Calculated properties

RPBE on r2SCAN geometries run on Ti3SiC2 in P63/mmc, Hf migration by the vacancy mechanism, on Si's site, paired with a vacancy of Si (remark: not checked against measurements) finished: solute-vacancy binding energy (positive if they attract) = -0.05 eV
PBEsol on r2SCAN geometries run on TiRu in Pm3̄m, #221, vacancy-mediated La diffusion, replacing titanium, with a titanium-site vacancy as its partner (remark: not checked against measurements) finished: solute-vacancy binding energy (positive if they attract) = 0.66 eV
RPBE on r2SCAN geometries run on TaSi₂ in P6₂22, #180, vacancy-mediated Ir diffusion, replacing tantalum, with a tantalum-site vacancy as its partner (remark: not checked against measurements) finished: solute-vacancy binding energy (positive if they attract) = 0.36 eV
PBEsol on r2SCAN geometries run on AlIr in Pm3̄m, #221, vacancy-mediated Au diffusion, replacing iridium, with an iridium-site vacancy as its partner (remark: not checked against measurements) finished: solute-vacancy binding energy (positive if they attract) = -0.01 eV
DFT-r2SCAN run on Al₃Ru₂ in I4/mmm, #139, vacancy-mediated Mo diffusion, replacing ruthenium, with a ruthenium-site vacancy as its partner (remark: not checked against measurements) finished: solute-vacancy binding energy (positive if they attract) = 0.25 eV
optB86b-vdW on r2SCAN geometries run on AlOs in Pm3̄m, #221, vacancy-mediated Cu diffusion, replacing osmium, with an osmium-site vacancy as its partner (remark: not checked against measurements) finished: solute-vacancy binding energy (positive if they attract) = 0.24 eV
PBEsol on r2SCAN geometries run on Al₂Au in Fm3̄m, #225, vacancy-mediated Mg diffusion, replacing aluminum, with an aluminum-site vacancy as its partner (remark: not checked against measurements) finished: solute-vacancy binding energy (positive if they attract) = 0.09 eV
PBEsol on r2SCAN geometries run on TaN in P-62m, Ag migration by the vacancy mechanism, on Ta's site, paired with a vacancy of Ta (remark: not checked against measurements; may not be converged with the cell's size) finished: solute-vacancy binding energy (positive if they attract) = 0.25 eV
DFT-r2SCAN run on Mo2C in Pbcn, Ti migration by the vacancy mechanism, on Mo's site, paired with a vacancy of Mo, axes a < c < b (remark: not checked against measurements) finished: solute-vacancy binding energy (positive if they attract) = 0.01 eV
PBEsol on r2SCAN geometries run on RhSi in Pnma, Au migration by the vacancy mechanism, on Si's site, paired with a vacancy of Si, axes b < a < c (remark: not checked against measurements) finished: solute-vacancy binding energy (positive if they attract) = 0.49 eV
RPBE on r2SCAN geometries run on Ta₂N in P3̄1m, #162, vacancy-mediated Pt diffusion, replacing tantalum, with a tantalum-site vacancy as its partner (remark: not checked against measurements; the host rearranges differently round the pair and the lone vacancy) finished: solute-vacancy binding energy (positive if they attract) = 0.44 eV
optB86b-vdW on r2SCAN geometries run on Pd2Si in P-62m, K migration by the vacancy mechanism, on Pd's site, paired with a vacancy of Pd (remark: not checked against measurements; the host rearranges differently round the pair and the lone vacancy) finished: solute-vacancy binding energy (positive if they attract) = 0.56 eV
PBEsol on r2SCAN geometries run on W₂C in P3̄1m, #162, vacancy-mediated Bi diffusion, replacing tungsten, with a tungsten-site vacancy as its partner (remark: not checked against measurements; the host rearranges differently round the pair and the lone vacancy) finished: solute-vacancy binding energy (positive if they attract) = 2.36 eV
PBEsol on r2SCAN geometries run on AlTi₂C in P6₃/mmc, #194, vacancy-mediated Nb diffusion, replacing aluminum, with an aluminum-site vacancy as its partner (remark: not checked against measurements) finished: solute-vacancy binding energy (positive if they attract) = 0.08 eV
optB86b-vdW on r2SCAN geometries run on NbSi2 in P6222, W migration by the vacancy mechanism, on Nb's site, paired with a vacancy of Nb (remark: not checked against measurements) finished: solute-vacancy binding energy (positive if they attract) = 0.20 eV
RPBE on r2SCAN geometries run on Mo₃Si in Pm3̄n, #223, vacancy-mediated W diffusion, replacing molybdenum, with a molybdenum-site vacancy as its partner (remark: not checked against measurements) finished: solute-vacancy binding energy (positive if they attract) = 0.03 eV
PBEsol on r2SCAN geometries run on NbC in Fm3̄m, #225, vacancy-mediated Sc diffusion, replacing niobium, with a niobium-site vacancy as its partner (remark: not checked against measurements; the ideal crystal is unstable in this method) finished: solute-vacancy binding energy (positive if they attract) = -0.07 eV
DFT-r2SCAN run on HfC in Fm3̄m, #225, vacancy-mediated Cr diffusion, replacing hafnium, with a hafnium-site vacancy as its partner (remark: not checked against measurements) finished: solute-vacancy binding energy (positive if they attract) = 1.11 eV
RPBE on r2SCAN geometries run on MoN in Pnma, #62, vacancy-mediated Bi diffusion, substituting for Mo, with an Mo vacancy partner, cell setting b < c < a (remark: not checked against measurements; the perfect host can distort, which makes this less sure; a structure wasn't relaxed in its final electronic state) finished: solute-vacancy binding energy (positive if they attract) = 1.24 eV
RPBE on r2SCAN geometries run on AlRh in Pm3̄m, #221, vacancy-mediated Ni diffusion, replacing aluminum, with an aluminum-site vacancy as its partner (remark: not checked against measurements) finished: solute-vacancy binding energy (positive if they attract) = -0.17 eV
RPBE on r2SCAN geometries run on HfN in Fm3̄m, #225, vacancy-mediated Fe diffusion, replacing nitrogen, with a nitrogen-site vacancy as its partner (remark: not checked against measurements) finished: solute-vacancy binding energy (positive if they attract) = 0.06 eV
DFT-r2SCAN run on MoP in P6̄m2, #187, vacancy-mediated Rh diffusion, replacing molybdenum, with a molybdenum-site vacancy as its partner (remark: not checked against measurements) finished: solute-vacancy binding energy (positive if they attract) = 0.26 eV
DFT-r2SCAN run on AlSc in Pm3̄m, #221, vacancy-mediated Y diffusion, replacing scandium, with a scandium-site vacancy as its partner (remark: not checked against measurements) finished: solute-vacancy binding energy (positive if they attract) = 0.12 eV